Mn3S2Se (I-4m2, No. 119) by PBE (remark: not the ground state) -> max. atomic spin moment m_s 4.364 Bohr magnetons
NdNaS2 (R-3m, No. 166), (0001) plane strained biaxially by +0.5% by r2SCAN0+D4 -> max. atomic spin moment m_s 2.990 Bohr magnetons
NaTlCr4O8 (Pmmn) by r2SCAN -> max. atomic spin moment m_s 2.870 Bohr magnetons
Mn3CdO6 (Cmmm) by PBE+U -> max. atomic spin moment m_s 3.890 Bohr magnetons